Computed values

Crystal & Symmetry & Case & Theory & Result \\
\hline
orthorhombic Zr$_2$V$_3$W$_4$Mo & No. 35 & +2% uniaxial strain parallel to [010] & PBEsol & computed band gap 0.00 eV \\
hexagonal perovskite CsMgCl$_3$ & - & under biaxial strain of -0.5% in the (0001) plane & PBE & E$_{strained}$ − E$_{unstrained}$ 0.266 meV per atom; average of the two in-plane principal stresses (tension taken as positive) -0.155 GPa \\